Calculated properties

Cr1 Mn3 Mo2 [R-3m, #166], neutral Mn_Mo defect, 24-atom host supercell, chemical potentials taken from the elemental phases by DFT (r2SCAN) (remark: doubtful) → formation energy -1.3 eV
Ge7 Ru3 [Im-3m, #229], neutral Vac_Ru defect, Ge-rich limit, 40-atom supercell by DFT-PBEsol → formation energy 0.9 eV
Al3 Ga1 In2 Sb6 [Pm, #6], neutral Ga_In defect (site 1 of 2), 24-atom host supercell, chemical potentials taken from the elemental phases by r²SCAN+rVV10 (remark: doubtful: it includes the strain energy of another functional's geometry) → formation energy 0.1 eV
Ba5Ag2Sn [Fmmm], neutral Ag interstitial, 32-atom cell, from the pure elements by MACE-MPA-0 (machine-learned potential) → formation energy 0.4 eV
Al2 Ga1 In1 N4 [Amm2, #38], neutral Vac_In defect, 32-atom host supercell, chemical potentials taken from the elemental phases by optB88-vdW (remark: doubtful: it includes the strain energy of another functional's geometry) → formation energy 5.3 eV
Cr6 La1 S8 [R-3, #148], neutral Vac_Cr defect, 30-atom host supercell, chemical potentials taken from the elemental phases by DFT-PBEsol (remark: doubtful) → formation energy 2.5 eV
Ag1 Sc1 Zn2 [F-43m, #216], neutral Vac_Sc defect, 32-atom host supercell, chemical potentials taken from the elemental phases by PET-OMAD-S (machine-learned potential) → formation energy 1.0 eV
Ca1 Hf1 P4 Y2 [P2/m, #10], neutral Hf_Y defect (site 1 of 2), 32-atom host supercell, chemical potentials taken from the elemental phases by r²SCAN+SOC (remark: doubtful: it includes the strain energy of another functional's geometry) → formation energy 1.4 eV
Hf1 N4 Zr3 [P-6m2, #187], neutral Hf_Zr defect (site 2 of 2), 32-atom host supercell, chemical potentials taken from the elemental phases by PET-OMat-S (machine-learned potential) → formation energy 0.0 eV
Sr4PtPd5P6 [Immm], neutral Sr interstitial, 32-atom cell, from the pure elements by r²SCAN+SOC (remark: doubtful: it includes the strain energy of another functional's geometry) → formation energy 3.3 eV
Al1 Cu1 Ga1 [P4/nmm, #129], neutral Vac_Ga defect, 24-atom host supercell, chemical potentials taken from the elemental phases by hybrid DFT (HSE06) (remark: doubtful: it includes the strain energy of another functional's geometry) → formation energy 1.5 eV
BaSO4 [Pnma], neutral S vacancy, 48-atom cell, from the pure elements by MACE-MPA-0+D3(BJ) (machine-learned potential) → formation energy 14.1 eV
As2 Ga1 Se3 Y6 [C2/m, #12], neutral As_Se defect (site 1 of 2), 36-atom host supercell, chemical potentials taken from the elemental phases by PET-OMat-S (machine-learned potential) → formation energy 0.7 eV
C1 Sn1 Y2 [R-3m, #166], neutral Vac_Sn defect, 28-atom host supercell, chemical potentials taken from the elemental phases by r²SCAN+SOC (remark: doubtful: it includes the strain energy of another functional's geometry) → formation energy 1.6 eV
Ta6Mo5Co [Immm], neutral C interstitial, 24-atom cell, from the pure elements by r²SCAN+rVV10 → formation energy 0.0 eV
C2 N2 Nb3 Ti1 [R3m, #160], neutral Vac_N defect (next to 3 Nb and 3 Ti), 32-atom host supercell, chemical potentials taken from the elemental phases by DFT (r2SCAN) → formation energy 2.1 eV
Cd1 Rb2 Sn1 Te4 [I-42m, #121], neutral F_i defect, 32-atom host supercell, chemical potentials taken from the elemental phases by SevenNet-0 (machine-learned potential) → formation energy -2.5 eV
Chevrel-phase NaMo6Se8, neutral Vac_Se defect (next to 4 Mo), 30-atom host supercell, chemical potentials taken from the elemental phases by hybrid DFT (HSE06) (remark: doubtful: it includes the strain energy of another functional's geometry) → formation energy 2.6 eV
Mo2 Nb2 S7 Se1 [P3m1, #156], neutral Vac_S defect (site 6 of 7), 36-atom host supercell, chemical potentials taken from the elemental phases by vdW-DF (remark: doubtful: it includes the strain energy of another functional's geometry) → formation energy 3.0 eV
AlB3N4 [P-43m], neutral B vacancy, 32-atom cell, from the pure elements by rSCAN (remark: doubtful: it includes the strain energy of another functional's geometry) → formation energy 6.9 eV
Nb9 Ta7 [Pm-3m, #221], neutral Vac_Ta defect (site 3 of 3), Nb-rich limit, 32-atom supercell by optB86b-vdW (remark: doubtful: it includes the strain energy of another functional's geometry) → formation energy 2.6 eV
Al3 In1 N4 [Pm, #6], neutral Vac_N defect (site 3 of 8), 32-atom host supercell, chemical potentials taken from the elemental phases by SevenNet-0 (machine-learned potential) → formation energy 3.2 eV
Cl5 F1 Rb2 Re1 [I4mm, #107], neutral Vac_Rb defect, 36-atom host supercell, chemical potentials taken from the elemental phases by SevenNet-0 (machine-learned potential) (remark: doubtful: the cell's symmetry or starting geometry may have kept it from a lower structure) → formation energy 3.3 eV
Ga3 In1 Sb4 [Pm, #6], neutral Vac_Ga defect (site 2 of 3), 32-atom host supercell, chemical potentials taken from the elemental phases by r²SCAN-L (remark: doubtful: it includes the strain energy of another functional's geometry) → formation energy 2.2 eV